Calculated properties

We ran DFT (r2SCAN) on Cs3TaSe2Po2 [Fmm2] and found that its lowest zone-centre optic mode frequency (negative when imaginary) is 25.85 cm⁻¹.
When AlBAs2 [R3m] (at 20 GPa) is calculated with DFT (r2SCAN), the lowest zone-centre optic mode frequency (negative when imaginary) is 28.48 cm⁻¹.